compound & symmetry & system & theory & remark & γ$_{surf}$ [J m⁻²] \\
\hline
Ag-Pb compound AgPb & Pm-3m & (110) surface, slab thickness = 10.3 Å & PBEsol & doubtful: it includes the strain energy of another functional's geometry & 0.6 \\